Computed values

r²SCAN predicts that CsKSSr₂Te₂ (space group Cm) has an average bond length from Cs to its 2 closest atoms of 3.488 Å and an average bond length from K to its 2 closest atoms of 3.191 Å.